DFT results

1. Y2RhSi2 (P4/mbm, no. 127): r²SCAN+rVV10 volume 19.0 Å³ per atom
2. Hf2Al (I4/mmm): hybrid DFT (HSE06) bulk modulus 118 GPa
3. NaGeSb (P63mc, no. 186), +1% equibiaxial strain in (0001): HSEsol+SOC volume 27.6 Å³ per atom
4. Pb2ZrTiO6 (Cm), -4.5% biaxial strain in the (010) plane, other dimensions held: MACE-MPA-0 (machine-learned potential) lowest optical phonon at the zone centre (negative if imaginary) 26.74 cm⁻¹
5. Pb3C2Ge (Imm2, no. 44): DFT-PBEsol volume 22.3 Å³ per atom
6. K2SCl4 (I4/mmm, no. 139): vdW-DF2 formation energy -1.40 eV per atom
7. Fe3PtCo2 (Cmmm, no. 65): DFT-PBEsol lowest optical phonon at the zone centre (negative if imaginary) 135.7 cm⁻¹
8. Zn3BiClI2 (Pm): LDA+SOC formation energy -0.51 eV per atom
9. AuCu2In (P4/mmm, no. 123): PET-OMAD-S (machine-learned potential) bulk modulus 119 GPa
10. Li2ThGeSeS3 (Pm, no. 6): TASK hole mass (harmonic mean over directions) 0.492 m_e
11. MgSb2F8 (C2/m, no. 12): HSE06+D3(BJ) bulk modulus 39 GPa
12. Cs2Rb2I3Br (Cm): DFT-PBEsol formation energy -1.70 eV per atom